Simulation summary

Formula & System & Theory & Remark & Gibbs energy of the intermediate relative to the separated reactants (adduct, 25 °C) [kJ/mol] \\
\hline
rupture of the Si–O bond of SiH$_2$(SiH$_3$)-OH, a molecular model of silicon, by H$_3$PO$_4$ in aqueous medium & associative pathway, 3 additional explicit waters, etchant concentration 1 mol/L & LC-ωPBE-D3(BJ)/SMD//B3LYP-D4 & this method missed its lab check; a structure keeps a stray imaginary mode & 26.9 \\